Simulation summary

orthorhombic YHf2F11 (space group Ibam) / r2SCAN meta-GGA / m_e* (DOS): 1.3 m₀ / N_C (300 K): 3.7e+19 per cm³ / energy difference between the first and second conduction bands: 0.02 eV / hole effective mass m_p*: 9.0 m₀ / m_dh*: 10 m₀ / valence-band effective DOS at 300 K: 7.9e+20 per cm³
orthorhombic LiRaYS3 (space group Cmcm) / r2SCAN meta-GGA / m_e* (DOS): 0.53 m₀ / N_C (300 K): 9.8e+18 per cm³ / energy difference between the first and second conduction bands: 0.65 eV / hole effective mass m_p*: 1.1 m₀ / m_dh*: 1.4 m₀ / valence-band effective DOS at 300 K: 4.1e+19 per cm³